Simulation summary

crystal; space group; case; functional; remark; net spin within the atom's Voronoi cell [electrons]
diamond cubic Si; Fd-3m; interstitial Cd, charge +1, spin 1/2, about Td symmetry, nucleus: Si with 4 Si at 2.34 to 2.35 Å, 4.88 Å from the atom with the most spin, mean of 4 alike; PBEsol on HSE06 geometries; "this charge is never the stable one; probably depends on the cell's size"; 0.035